Calculated properties

chlorinated monoclinic HfO2(-111), with 9.2 Cl per nm², ligand transfer Cl* + CF3COOH → CF3COO* + HCl, which hands CF3COO to a top Hf atom (originally bonded to 4 O and 3 Cl), 1.31 nm² cell / r2SCAN+rVV10 (remark: a far lower form of the product probably exists; includes the strain of a crowded layer; the product has a lower form) / r(O–Hf) for the newly formed bond, product: 2.28 angstrom